Calculated properties

compound  functional  remark  result
reaction 3 IrF6(g) + 19/6 Si3H8(g) → Ir3Si5(s) + 9/2 SiF4(g) + 38/3 H2(g)  rev-vdW-DF2  this method missed its lab check, putting depositions too far uphill  ΔE_el for the reaction -47.46 eV; Δ_rG at 200 °C, p_i = 1 bar for every gas -52.84 eV; Δ_rG at 300 °C, p_i = 1 bar for every gas -53.86 eV; Δ_rG at 400 °C, p_i = 1 bar for every gas -54.89 eV
CH3CH/γ-TiAl(110) (Al-terminated)  r2SCAN+rVV10//rev-vdW-DF2  the same calculation in rev-vdW-DF2 missed its lab check; the slab's lower magnetic state isn't used  formation energy (reference species: CH4(g), H2(g)) 1.41 eV